DFT results

compound & system & method & remark & activation energy measured from the first image of the path [eV] & TS energy relative to isolated reactants [eV] & overall energy barrier including desorption (largest rise from any state to a subsequent one) [eV] \\
\hline
OH-terminated α-cristobalite SiO2(101) with 4.9 OH nm⁻² as single silanols & reaction O-GaEt2* + H2O2 → O-GaEt(OEt)* + H2O (oxidant's insertion; following O-H* + GaEt3 → O-GaEt2* + C2H6; the grafted Ga is bonded to one O and one OH of the surface), A_cell = 1.63 nm² & rev-vdW-DF2//r²SCAN+rVV10 & not checked against measurements; a higher saddle may lie on the way; the saddle covers only a later part of the step & 0.72 & -3.51 & 0.78 \\